ωB97M-V/SMD//B3LYP-D4 run on third intermediate in the aqueous cleavage of the Ge-N bond of GeF3-NHGe(OH)3 (a cluster model of the oxidised surface of a nitride of Ge) by HF with H3O⁺, 3 further explicit waters, etchant at 1 mol/L, its parts already together, associative path; at this point: adduct finished: bond order (Wiberg) of the Ge–N linkage to the departing fragment = 0.47, IAO atomic charge at the Ge centre = 1.85 e, IAO-derived partial atomic charge on the N being displaced = -0.88 e, WBI of the newly formed Ge–O bond = 0.44
ωB97M-V/SMD//B3LYP-D4 run on the first intermediate in the aqueous cleavage of the Ge-N bond of GeF3-NHGe(OH)3 (a cluster model of the oxidised surface of a nitride of Ge) by HF2⁻, 3 further explicit waters, etchant at 1 mol/L, associative path; at this point: adduct finished: bond order (Wiberg) of the Ge–N linkage to the departing fragment = 0.83, IAO atomic charge at the Ge centre = 1.83 e, IAO-derived partial atomic charge on the N being displaced = -1.09 e, WBI of the newly formed Ge–O bond = 0.56